DFT results

DFT (r2SCAN) predicts that AgFeAsO₄ in I4̄ has a maximum site-projected spin moment of 3.510 Bohr magnetons.
SG4 predicts that Cu₂ZnZrSe₄ in I4̄2m has a strong-absorption edge at α = 10 × 10⁴ cm⁻¹ of 1.750 eV, a spectral reflectance at 589 nm of 43.41 %, a refractive index at a wavelength of 589 nm of 4.286, an imaginary refractive index (589 nm) of 1.534, a refractive index at a wavelength of 193 nm of 1.990 and an imaginary refractive index (193 nm) of 1.652.
DFT-PBEsol gives PdAuSn₈ in P2/c a ΔH_f of -0.22 eV per atom.
DFT (r2SCAN) predicts that Ta2Nb2As7P in P1 has a ΔH_f of -0.60 eV per atom.